Computed values

Within DFT-r2SCAN, a zinc atom occupying a nickel lattice site (Zn_Ni) in tetragonal Al5NiTi (space group P4/mmm, tetragonal) (substitution level 1/4) is found to have a DOS within ~0.4 eV of EF of 0.468 states/eV per atom. A lead atom occupying an aluminum lattice site (Pb_Al) (next to 3 Ag, 6 Al and 3 Co) in rhombohedral AgAl2Co2 (space group R3m, rhombohedral) (substitution level 1/14) was studied in r²SCAN+rVV10, where its DOS within ~0.4 eV of EF equals 0.558 states/eV per atom, its spin polarization near EF equals -41.98 %, its total magnetization of the cell equals 18.25 μ_B and its maximum atom-resolved spin moment equals 2.022 μ_B.